We ran HSE12s on the (110) surface of TiIrO4 [I41md] (9.3 Å film) (remark: doubtful: this k-mesh is coarse for a metal) and found that its ionisation energy is 7.32 eV.
We ran r2SCAN meta-GGA on the (10-11) surface of As2 O6 Sr1 [No. 193] (3.9 Å thin film) and found that its ionisation energy is 8.09 eV.
We ran HSEsol on a vanadium atom occupying a Hf lattice site (next to 6 S) in a sheet of Hf2 S5 Se1 Sn1 (site fraction 1/6) and found that its ionisation energy is 6.80 eV.
We ran GGA-PBEsol on a freestanding sheet of Cl2 Mo1 O2 and found that its ionisation energy is 8.02 eV.
We ran DFT-LDA on the (001) surface of SrHN [Cmcm] (8.1 Å film) and found that its ionisation energy is 2.94 eV.
When a freestanding sheet of Ba1 C2 F2 O6 Pb2 [No. 166] (layer count 1) is calculated with r²SCAN+rVV10, the ionisation energy is 5.57 eV.
When the (1 0 0) surface of Br2 Cl4 Rb2 Ti1 [No. 139] (10.7 Å thin film) is calculated with GGA-PBEsol, the ionisation energy is 6.67 eV.
When the (1 0 0) surface of Al1 As1 In1 Sb1 [No. 31] (19.5 Å thin film) is calculated with r2SCAN meta-GGA, the ionisation energy is 5.11 eV.
When the (0 0 1) surface of baryte-type CsMnO4 (4.0 Å thin film) is calculated with GGA-PBEsol, the ionisation energy is 7.21 eV.
We ran HSE06 hybrid DFT on the (1 0 1) surface of Cu1 O1 S1 Sc1 [No. 129] (6.6 Å thin film) and found that its ionisation energy is 4.91 eV.
We ran rMS-RPBEl on the (1 0 0) surface of orthorhombic AgInSe2 (3.7 Å thin film) and found that its ionisation energy is 5.62 eV.
We ran r2SCAN meta-GGA on the (001) surface of Rb2K2OBr2 [I4/mmm] (8.6 Å film) and found that its ionisation energy is 2.52 eV.
When the (10-11) surface of Li6 O6 U1 [No. 166] (5.2 Å thin film) is calculated with HSEsol, the ionisation energy is 5.73 eV.
We ran HSE06+D3 on a freestanding sheet of Ga1 In1 Se1 Te1 [No. 156] (number of layers: 2) (remark: doubtful) and found that its ionisation energy is 5.80 eV.
We ran r2SCAN meta-GGA on the (11-20) surface of Cl6 Ge1 K1 V1 [No. 149] (6.5 Å thin film) and found that its ionisation energy is 6.16 eV.
We ran GGA-PBEsol on the (1 1 0) surface of As2 Ba1 Ge1 [No. 122] (7.9 Å thin film) and found that its ionisation energy is 4.19 eV.
We ran HSE06 hybrid DFT on the (11-20) surface of TlAsF6 [R-3] (11.3 Å film) and found that its ionisation energy is 9.99 eV.
We ran r2SCAN meta-GGA on the (0 1 0) surface of Al1 Li1 Se2 [No. 33] (12.4 Å thin film) and found that its ionisation energy is 6.44 eV.
We ran BEEF-vdW on the (1 0 0) surface of Ag2 Ge1 S3 [No. 44] (7.6 Å thin film) and found that its ionisation energy is 5.97 eV.
When the (1 0 0) surface of Hg5 Se2 Te3 [No. 119] (9.0 Å thin film) is calculated with r2SCAN meta-GGA, the ionisation energy is 5.24 eV.
When the (0 1 0) surface of F5 In1 Ti1 [No. 44] (4.5 Å thin film) is calculated with GGA-PBEsol, the ionisation energy is 7.55 eV.
We ran r2SCAN meta-GGA on a (111)-oriented film of Mo1 O2 (with a thickness of about 8 Å) and found that its ionisation energy is 5.32 eV.
We ran BEEF-vdW on the (0 0 1) surface of O2 Pb1 [No. 62] (11.3 Å thin film) and found that its ionisation energy is 7.87 eV.
When the (1 1 0) surface of beta-TaNO (10.5 Å thin film) is calculated with HSE12, the ionisation energy is 6.21 eV.
We ran DFT-LDA on the (1 0 0) surface of As1 Ga1 Mg1 [No. 5] (7.4 Å thin film) and found that its ionisation energy is 4.63 eV.
We ran GGA-PBEsol on the (0 0 1) surface of Al1 P1 [No. 136] (3.9 Å thin film) and found that its ionisation energy is 5.98 eV.
When the (1 1 0) surface of As1 Li2 Na1 O4 [No. 31] (8.4 Å thin film) is calculated with GGA-PBEsol, the ionisation energy is 5.50 eV.
We ran HSE12+SOC on the (0 1 0) surface of Bi1 F1 O3 S1 [No. 11] (10.6 Å thin film) and found that its ionisation energy is 7.43 eV.
When the (0 1 0) surface of Cd1 Se3 Zn2 [No. 9] (12.3 Å thin film) is calculated with mBEEF, the ionisation energy is 6.13 eV.
When the (010) surface of Sc3GaAlN5 [Imm2] (6.6 Å film) is calculated with r²SCAN+D3(BJ)-ATM, the ionisation energy is 4.16 eV.
When the (11-20) surface of Cd1 Hg1 Te3 Zn1 [No. 156] (9.0 Å thin film) is calculated with HSE06@PBE, the ionisation energy is 5.59 eV.
When a freestanding sheet of Hf4 S5 Se5 Zr1 [No. 8] (number of layers: 2) is calculated with optB88-vdW (remark: doubtful), the ionisation energy is 6.17 eV.